4H-silicon carbide (space group P6₃mc, no. 186), carbon–carbon complex (Cᵢ–C_Si), 4H polytype, charge +1, spin 1/2, on the quasi-cubic site of Si, about Cs symmetry, nucleus: C with 4 Si at 1.88 to 1.89 Å, 4.24 Å from the atom with the most spin, mean of 2 alike by DD-PBE0 on HSE06 geometries -> isotropic ¹³C hyperfine coupling constant 10.5 MHz, axial component b of the carbon-13 hyperfine tensor (A∥ = a + 2b) 1.41 MHz, integrated spin magnetization in the atom's Voronoi volume 0.014 electrons